Calculations on Cl on O's site next to Sc on Zr's site in monoclinic ZrO2 [P21/c] (charge -1, spin 1/2, on the O site with 3 Zr at a mean 2.09 Å, about C1 symmetry, nucleus: Zr with 7 O at 2.03 to 2.30 Å, 4.0 Å from the atom with the most spin) with PBEsol on HSE06 geometries yield a spin density integrated over the atom's Voronoi cell of 0.033 electrons.
With transition-state theory on rev-vdW-DF2//r2SCAN+rVV10, we obtain for the reaction O-Zr(C5H5)(NMe2)2* + H2O → O-Zr(C5H5)(NMe2)(OH)* + HNMe2 (co-reactant's ligand exchange; following O-H* + ZrCp(NMe2)3 → O-Zr(C5H5)(NMe2)2* + HNMe2; the grafted Zr is bonded to two O of the surface) on hydroxylated monoclinic HfO2(-111), with 2.3 terminal OH and 2.3 bridging OH per nm² (1.31 nm² cell) (remark: r2SCAN+rVV10 missed its lab check on barriers; a higher saddle may lie on the way; the barrier may be largely the molecule's release from another site) a log10(rate/s⁻¹) per free site from the gas at 1 Torr, 300 °C of -5.8, a log10(rate/s⁻¹) per free site from the gas at 1 Torr, 400 °C of -4.7, a log10 of the rate constant in s⁻¹ from the adsorbed state at 100 °C of -13.1, a log10 of the rate constant in s⁻¹ from the adsorbed state at 200 °C of -7.7, a log10 of the rate constant in s⁻¹ from the adsorbed state at 300 °C of -4.1 and a log10 of the rate constant in s⁻¹ from the adsorbed state at 400 °C of -1.6.
Calculations on the band of the antisymmetric Si-O stretch of O bonded to two Si (2 modes per cell) at the reacting site after the step O-H* + SiPh(OMe)3 → O-SiPh(OMe)2* + MeOH on α-cristobalite SiO2(101) with 4.9 single silanols per nm² (1.6 nm² cell) with rev-vdW-DF2 (remark: not checked against measurements; the product may have lower forms) yield an IR intensity per cell with the field normal to the surface of 270 km/mol.
Calculations on polar orthorhombic (Pca21) ZrO2 with N on 3.12% of the anion sites and compensating vacancies on 1.56% of the O sites (clamped to the polar phase's (001) plane at +2% biaxial strain, in its own lowest orientation, Zr32O61N2 cell) with r2SCAN+rVV10 yield a volume per cation site of 34.73 Å^3 and an average in-plane stress (positive = tensile, negative = compressive) of 5.7 GPa.
With HSE06-D3(BJ)//r2SCAN+rVV10, we obtain for the etch reaction SnF4(s) + 3 HNMe2(g) → SnF(NMe2)3(g) + 3 HF(g) of SnF4 bulk [I4/mmm] (remark: only r2SCAN+rVV10 has a lab check's verdict) an overall reaction energy per atom removed of 3.06 eV.
With r2SCAN+rVV10, we obtain for an intact Si-O bond near the interface of HfO2/SiO2 on Si(110) (1.0 Å into the amorphous SiO2 from interface 1, the upper (110) face of Si against SiO2, total charge 0, reaction: among the atoms of Si-O + HF, a step that breaks O-H and F-H and forms O-H, Si-F, O-Hf and Si-F) (remark: one path at one site in one model; not checked against measurements) an energy of the initial state with respect to the neutral site plus free HF of -0.29 eV and a formation energy of the final state from the neutral site and gas-phase HF of 0.15 eV.
With rev-vdW-DF2, we obtain for a 4-atom rhenium nucleus on the clean GaN(10-10) surface (lowest form found, unreacted with the surface) (remark: the same calculation in r2SCAN+rVV10 missed its lab check) an energy per atom above the bulk-metal reference of 2.79 eV and an E_b/n relative to isolated gas-phase atoms (positive = bound) of 5.30 eV.
Calculations on amorphous Zn2SiO4 with one added In atom (charge +1, Fermi level at mid-gap, mean over cells' lowest sites) with DD-PBE0 on r2SCAN geometries (remark: not checked against measurements; a learned potential made the glass) yield a solution energy referenced to the isolated In atom of -2.59 eV.
Calculations on an added W atom (bonded to 6 O at 1.77 to 2.52 Å; 1.0 Å into the bixbyite In2O3 from the interface) at W on In's site with added H (charge +3; spin moment 1 μB; at the interface) in a stack of a-Al2O3/bixbyite In2O3(001) with HSE06 ΔSCF (remark: atoms' shifts narrowly missed their lab check; one small model of the interface; the mean of any spin-split line; includes a wider rearrangement of the stack) yield a core-level W 4f7/2 binding energy (from the valence band maximum of bixbyite In2O3, calibrated to one measured line) of 32.67 eV.
With RPBE-D3//r2SCAN+rVV10, we obtain for hexafluoroacetylacetone (enol) adsorbed on Si(111), with one Cl on each top Si atom (coverage 0.87 per nm², intact) (remark: not checked against measurements) an adsorption energy (negative if bound) of -0.29 eV.
With r2SCAN+rVV10 on r2SCAN geometries, we obtain for cleavage through a sheet of Fe on Ru sites in the (0001) plane of Ru [P63/mmc] (3.95 Fe per nm² or 1 per 4 primitive cells of the plane, neutral cell, cut between atomic planes 2.13 Å apart) (remark: the same calculation in r2SCAN missed its lab check) a segregation energy per Fe atom from the bulk to the relaxed fracture surface (negative for an embrittler) of -0.48 eV and a change in relaxed work of separation ΔW_sep/W_sep,0 relative to the pure crystal of -4.7 %.
With rev-vdW-DF2, we obtain for SiH3N(CH3)2 adsorbed on Si-terminated MnP-type RhSi(011) (axes b < a < c) precovered with 3.8 PF3 per nm² (1.58 nm² cell) (remark: the layer rearranges into a higher form than its reference, and a lower one may exist; an adsorbed state may be short-lived; it may split as it lands) a smallest bond length between N of the adsorbate and Si of the surface of 1.95 Å, a smallest bond length between Si of the adsorbate and Rh of the surface of 2.38 Å, a shortest Si(adsorbate)–Si(surface) bond length of 2.88 Å, a smallest bond length between H of the adsorbate and Rh of the surface of 1.65 Å, a C–N bond distance in the adsorbate of 1.49 Å and a N–Si bond distance in the adsorbate of 1.88 Å.
With r2SCAN + T-matrix and Boltzmann transport, we obtain for substitutional iridium on the zinc site (Ir_Zn) in zinc indium gallium oxide (ZnInGaO4) [No. 160] (ordered model, charge +3, no free-carrier scattering, 1e20 defects/cm³, averaged over directions) (remark: this method missed its lab check on dopants that give free carriers; the defect's scattering is probably a little low; the real, disordered material conducts heat much less well; probably a little high, from the phonon mesh) a lattice thermal conductivity suppression (1 − κ_L/κ_L,0) at 300 K of 33 % and an additional thermal resistivity at 300 K of 21 m K/kW.
Calculations on a silicon–tungsten defect pair (Si_Hf–W_Hf) in ordered Hf0.5Zr0.5O2 [No. 7] (polar orthorhombic phase, Hf and Zr in alternate (001) planes, charge -1, spin 3/2, about C1 symmetry, nucleus: O with 1 Zr at 2.09 Å, 1 W at 2.13 Å and 1 Hf at 2.14 Å, 2.13 Å from the atom with the most spin) with DD-PBE0 on HSE06 geometries (remark: the sign means little, as η is near 1) yield a ¹⁷O quadrupolar coupling constant C_Q of -2.03 MHz.
With binary-encounter-Bethe (BEB) theory on G0W0 levels//ωB97X-D3(BJ), we obtain for gaseous CuCl(CNMe) (name: chloro(methyl isocyanide)copper) (remark: not checked against measurements) a peak value of the total electron ionisation cross-section Q_ion of 13.2 Å² and an electron energy at the ionization cross section maximum of 92 eV.
With r2SCAN molecular dynamics, we obtain for the recoil ejection of SiF2 from the surface of initially bare β-Si3N4(10-10), then modified (added HF: 6.8 per nm²) (kick along the outward normal to the group SiF2 as a whole, which has 2 Si-N bonds to the surface and whose Si lies 2.26 Å below the highest atom, 1.32 nm² cell at 0 K) (remark: not checked against measurements) an outward translational energy of desorbed SiF2 (estimated, 13.9 eV recoil) of 0.77 eV and an outward translational energy of desorbed SiF2 (estimated, 14.66 eV recoil) of 1.71 eV.
Calculations on a Ge vacancy near the interface of pseudomorphic Si on Si0.75Ge0.25(001) (7.5 Å into the Si0.75Ge0.25 from interface 1, at a site bonded to 2 Ge + 2 Si) with r²SCAN (remark: one site in one model; shallow levels aren't counted; a nearby site is lower; a lower state of another sort isn't counted; includes a wider rearrangement of the stack) yield a q(E_F = E_VBM), Si0.75Ge0.25 of 0.00 e and a most stable defect charge when the Fermi energy is at the bottom of the Si0.75Ge0.25 conduction band of -2 e.
Calculations on a Ga atom (bonded to Si of the surface) of reacted GaCl3 (split into Ga (on Si) and 3 × Cl (on Ti)) on clean C54-TiSi2(001) (coverage 0.64 per nm²) with r2SCAN on r2SCAN+rVV10 geometries (remark: the thin slab distorts; the surface is metastable, as it has a lower form; other products may be lower) yield a Bader atomic charge q(Ga) in the electronic ground state of 0.60 e, a QTAIM charge of Ga in the presence of the core hole, including the hole's charge of 0.68 e and an adsorbate Bader electron gain in the core-hole state (overstates charge transfer) of 0.88.
With r2SCAN ΔSCF on r2SCAN+rVV10 geometries, we obtain for an N atom (in C8H21N2Si; bonded to 2 C and Si, and to Cu of the surface) of reacted SiH2(NEt2)2 (split into C8H21N2Si (on Cu and O) and H (on Cu)) on bare Cu2O(111) (coverage 0.81 per nm²) (remark: not checked against measurements; another termination may be more stable; the surface is metastable, as it has a lower form; includes a rearrangement of the slab; other products may be lower) a core-level N 1s binding-energy shift relative to N bonded to 2 C and Si in gaseous SiH2(NEt2)2 of 1.29 eV, an initial-state part of the N 1s shift (relative to N bonded to 2 C and Si in gaseous SiH2(NEt2)2) of 3.03 eV and a final-state (screening) part of the N 1s shift (relative to N bonded to 2 C and Si in gaseous SiH2(NEt2)2) of -1.74 eV.
With r²SCAN, we obtain for an O atom (bonded to 2 In and 1 Zn; 3.36 Å from the defect) at interstitial H (charge +1; as a hydroxyl; nearest metals Zn at 2.3 Å, Zn at 2.5 Å, In at 2.7 Å, In at 2.7 Å and In at 2.7 Å) in amorphous indium-zinc oxide (1:2 In:Zn) (remark: such values missed their lab check; a learned potential made the glass) a ¹⁷O quadrupole coupling constant (C_Q) of 2.82 MHz and an electric field gradient asymmetry parameter of 0.31.
Calculations on B at the Zn position in MgZn3Se4 [P-43m, no. 215] (an ordered alloy) with DD-RSH-CAM (remark: this method missed its lab check) yield a trap level E_t − E_v (+1/−1) of 3.20 eV and a trap depth E_c − E_t (+1/−1) of 0.17 eV.
With PBEsol on r2SCAN geometries, we obtain for substitutional platinum on the silicon site (Pt_Si) in niobium silicide (NbSi2) [No. 180] (remark: not checked against measurements) a Pt impurity formation energy, referenced to bulk Pt and bulk Si of 0.97 eV.
With harmonic transition-state theory on optB88-vdW//rev-vdW-DF2, we obtain for the reaction CH3N(CH2)CHCH(O)N(CH3)CH3* → CH3N(CH)CHCH(O)N(CH3)CH3* + H* on Co(0001) (remark: the same calculation in rev-vdW-DF2 missed its lab check on barriers) a log10 k_fwd (s⁻¹) at 200 °C of 9.4, a log10 k_fwd (s⁻¹) at 300 °C of 10.1, a log10 k_fwd (s⁻¹) at 400 °C of 10.5 and a log10 of the reverse rate coefficient in s⁻¹ per surface site at 300 °C, for unit coverages of the reacting species of 7.5.
Calculations on the band of the C-C stretch of CH3 bonded to C (2 modes per cell) at the reacting site after the step ZnEt2 → ZnEt* + Et* on clean Mo(110) (1.1 nm² cell) with GGA-PBEsol (remark: such values missed their lab check in r2SCAN+rVV10; the product may have lower forms) yield an intensity-weighted average harmonic wavenumber of 999 1/cm.